With LAK, we obtain for YScTaNbO8 (P2) a m_e* of 2.19 m_e. With r2SCAN, we obtain for GeSiO4 (Pmn21) (+1.5% shear strain between [001] and [100]) a m_e* of 0.40 m_e.